Computed values

With rev-vdW-DF2, we obtain for the Langmuir–Hinshelwood step N(CH3)2* + CH3OH* → HN(CH3)2* + CH3O* on Mo(321) (remark: this method missed its lab check) a ΔE‡ from the separately adsorbed reactants of 0.52 eV.

With RPBE//rev-vdW-DF2, we obtain for the reaction Ru(C2H5)Cp(CO)2* + O* → Ru(C2H5)Cp(CO)* + CO2* on Ru(0001) precovered with 7.5 O per nm² (1.59 nm² cell) (remark: an adsorbed state may be short-lived; the barrier may be too low, as DFT didn't follow the whole path) a ΔE‡ from the separately adsorbed reactants of 1.71 eV.